[harmonic transition-state theory on RPBE//rev-vdW-DF2] the reaction Rh(hfac)(CO)2* → Rh(CO)2* + hfac* on Rh(111) precovered with 15.9 Zn per nm², 1.57 nm² cell, hfac: hexafluoroacetylacetonate (remark: may be too fast, as any rise to the separated fragments isn't counted; the reactant is unbound in this method, so this means little): base-10 logarithm of the forward reaction rate constant in s⁻¹ at 200 °C = 8.4, base-10 logarithm of the forward reaction rate constant in s⁻¹ at 300 °C = 9.4, base-10 logarithm of the forward reaction rate constant in s⁻¹ at 400 °C = 10.0